{"compound": "HfPd2Au", "space_group": "P4/mmm", "system": "(110) surface, 12.1 Å film", "method": "TM", "remark": "doubtful: it includes the strain energy of another functional's geometry", "γ_surf [J m⁻²]": 1.70}
{"compound": "orthorhombic Rb2TeSe2", "space_group": "Cmc21, orthorhombic", "system": "(110)-oriented surface, d_slab = 6.3 Å", "method": "DFT-r2SCAN", "γ_surf [J m⁻²]": 0.20}
{"compound": "orthorhombic Ba3In2Ge2", "space_group": "Immm, orthorhombic", "system": "(100)-oriented surface, d_slab = 11.2 Å", "method": "DFT-HSE06", "remark": "doubtful: it includes the strain energy of another functional's geometry", "γ_surf [J m⁻²]": 0.74}
{"compound": "Heusler MnPd2In", "system": "(110)-oriented surface, d_slab = 8.9 Å", "method": "DFT-PBEsol", "γ_surf [J m⁻²]": 1.33}